Computed values

We ran r2SCAN+rVV10 on tetrakis(dimethylamido)titanium adsorbed on a full inhibitor layer of butanethiol (bound by BuSH + OH* → C4H9S* + H2O; 2.7 per nm²), less one molecule per cell, on a-TiO$_{2}$ with a surface OH coverage of 4.1 per nm² (supercell area of 1.46 nm²) (remark: one patch of a glass that a learned potential made) and found that its shortest distance from the molecule's Ti to an inhibitor's S is 2.66 Å, its shortest distance from the molecule's N to the surface's Ti is 2.13 Å, its height of the precursor's Ti above the undisturbed layer's top heavy atom is 0.5 Å and its net Bader charge of the adsorbed molecule is 0.14 e.